Compound & Symmetry & Case & Functional & Remark & Result \\
\hline
InGaZnO$_4$ in the amorphous state & - & Ga atom (neighbours O at 1.83, 1.84 and 1.86 Å; H at 1.60 Å; nearest metal Zn at 2.87 Å; 1.6 Å from the defect) at an O vacancy holding one H (charge +1; as H on metal; the missing O was bonded to 1 In, 1 Ga and 1 Zn; nearest metals Ga at 1.7 Å, Zn at 2.1 Å, In at 2.3 Å, Zn at 2.8 Å and Zn at 3.0 Å) & r²SCAN ΔSCF & not checked against measurements; a learned potential made the glass; without the cell's charged background, about 0.2 eV higher per unit of positive charge & core-level Ga 2p binding-energy shift (relative to its element's mean in the defect-free film) 0.08 eV \\
SiO$_2$/GaN (polar faces) & - & Ga atom (bonded to 3 N at 1.97 to 2.10 Å and 1 Ga at 2.67 Å; 1.8 Å from the defect's centre; 5.8 Å into the GaN from the interface at the Ga face (0001) of GaN) at an N vacancy (charge -1; 5.9 Å into the GaN from the interface at the N face (000-1) of GaN) in a stack & PBEsol ΔSCF on HSE06 geometries & atoms' shifts narrowly missed their lab check; one small model of the interface & core-level Ga 2p binding-energy shift (relative to the mean line inside the GaN without the defect) -0.72 eV; initial-state part of the Ga 2p shift (relative to the mean line inside the GaN without the defect) -0.24 eV; final-state (screening) part of the Ga 2p shift (relative to the mean line inside the GaN without the defect) -0.48 eV \\
beta-Ga$_2$O$_3$ & No. 12 & H$_{\mathrm{i}}$–H$_{\mathrm{i}}$ pair, charge 0, atom: Ga with 6 O at 1.93 to 2.05 Å, 2.4 Å from the defect & HSE06 ΔSCF on r²SCAN geometries & such values missed their lab check, which had only other elements & core-level Ga 2p binding-energy shift (relative to the same site in the perfect crystal) 0.07 eV; core-level Ga 2p binding-energy shift (relative to the mean over Ga's sites in the perfect crystal) 0.03 eV \\
wurtzite GaN & No. 186 & Al$_{\mathrm{Ga}}$–N$_{\mathrm{i}}$ pair, charge -1, atom: Ga with 4 N at 1.80 to 1.96 Å, 1.8 Å from the defect & PBEsol ΔSCF on r²SCAN geometries & such values missed their lab check, which had only other elements & core-level Ga 2p binding-energy shift (relative to the perfect crystal) -0.82 eV \\
zinc blende GaAs & - & Mg$_{\mathrm{Ga}}$ center, charge -1, atom: Ga with 4 As at 2.42 to 2.47 Å, 4.0 Å from the defect & PBEsol ΔSCF on r²SCAN geometries & such values missed their lab check, which had only other elements; one k-point can split like atoms by about 0.3 eV & core-level Ga 2p binding-energy shift (relative to the perfect crystal) -0.25 eV \\
a-InGaO (In:Ga = 1:1) & - & Ga atom (neighbours O at 1.84, 2.00, 2.00 and 2.05 Å; H at 1.64 Å; nearest metal In at 3.29 Å; 1.64 Å from the defect) at an O vacancy holding one H (charge -1; as H on metal; the missing O was bonded to 1 In and 2 Ga; nearest metals In at 1.5 Å, Ga at 1.7 Å, Ga at 2.7 Å, Ga at 3.5 Å and In at 3.7 Å) & r²SCAN ΔSCF & not checked against measurements; a learned potential made the glass; metals trap two of the electrons, and in HSE06 such forms are almost never as stable as charge +1; without the cell's charged background, about 0.2 eV higher per unit of positive charge & core-level Ga 2p binding-energy shift (relative to its element's mean in the defect-free film) 0.10 eV \\
a-GaZnO (Ga:Zn = 2:1) & - & Ga atom (with a share of the trapped electrons; neighbours O at 1.89, 1.98 and 2.07 Å; nearest metal Ga at 2.64 Å; 1.42 Å from the defect) at an O vacancy (charge 0; the missing O was bonded to 3 Ga; nearest metals Ga at 1.4 Å, Ga at 1.6 Å, Ga at 2.3 Å, Zn at 3.2 Å and Ga at 3.3 Å) & r²SCAN ΔSCF & not checked against measurements; a learned potential made the glass & core-level Ga 2p binding-energy shift (relative to its element's mean in the defect-free film) -0.19 eV \\